Computed values

[DD-RSH-CAM] zinc-blende CdS, W_Cd center (remark: a charge may not be stable; a further charge may be stable): highest stable charge = 4 e
[r2SCAN+rVV10 with HSE06 band edges] trigonal Te, Sn_Te center (remark: a further charge may be stable; this method missed its lab check): highest stable charge = 0.00 e, lowest stable charge = -2 e
[DD-RSH-CAM] HfZrO4 [P21], Al on Zr's site, an ordered alloy (remark: this method missed its lab check): highest stable charge = 1 e, lowest stable charge = -1 e
[r2SCAN with HSE06 band edges] rhombohedral BaTiO₃, B_Ba center (remark: a further charge may be stable; this method missed its lab check): highest stable charge = 1 e, lowest stable charge = 0.00 e
[DFT-HSE06] an adatom of I on free-standing monolayer 2H-WSe2: highest stable charge = 0.00 e, lowest stable charge = -1 e
[DD-RSH-CAM] anatase TiO₂ [I4₁/amd, #141], Hᵢ center (remark: this method missed its lab check): highest stable charge = 1 e, lowest stable charge = 0.00 e
[DFT-HSE06] orthorhombic perovskite PbZrO₃ [Pbam, #55], P_Zr center (remark: this method missed its lab check): highest stable charge = 1 e, lowest stable charge = -1 e
[DD-RSH-CAM] alpha-Ga₂O₃, Ni_Ga center (remark: the carriers may be the host's own; a charge may not be stable; a further charge may be stable; this method missed its lab check): highest stable charge = 3 e
[r2SCAN with HSE06 band edges] 4H-SiC, Oᵢ center (remark: a further charge may be stable; a lower state may be missing): highest stable charge = 0.00 e, lowest stable charge = -2 e
[DFT-HSE06] freestanding β-phase ZrNCl monolayer with one N atom replaced by C (remark: a further charge may be stable): highest stable charge = 2 e, lowest stable charge = -1 e
[DFT-HSE06] ferroelectric LiTaO₃ [R3c, #161], Arᵢ center (remark: the carriers may be the host's own; a lower state may be missing; the guest may have taken a host atom's site; this method missed its lab check): highest stable charge = 4 e, lowest stable charge = 0.00 e
[DFT-HSE06] 2H-WS₂ [P6₃/mmc, #194], Al_W center (remark: a lower state may be missing; not checked against measurements): highest stable charge = 0.00 e
[DFT-HSE06] cristobalite-like GeSe₂ [I4̄2d, #122], Zr_Ge center (remark: a further charge may be stable): highest stable charge = 0.00 e, lowest stable charge = -2 e
[r2SCAN with HSE06 band edges] cubic Dy₂O₃, Wᵢ center (remark: a lower state may be missing; a further charge may be stable): highest stable charge = 6 e, lowest stable charge = 0.00 e
[DFT-HSE06] GaAl7N8 [Cm], S on N's site, an ordered alloy, on the 4b site with 4 Al neighbours at a mean 1.89 Å (remark: a lower state may be missing; this method missed its lab check): highest stable charge = 1 e, lowest stable charge = 0.00 e
[dielectric-dependent range-separated hybrid r2SCAN] N substitutional at the Si site of freestanding single-layer MoSi₂N₄: highest stable charge = 0.00 e, lowest stable charge = -2 e